formula  symmetry  case  functional  magnetic moment [μB per atom]
BaMnSb2  I4/mmm  -0.75% uniaxial strain along [001]  optB86b-vdW  0.00
Mn2Fe2PdNi11  Amm2  +2% biaxial strain in the (100) plane  PBEsol  1.21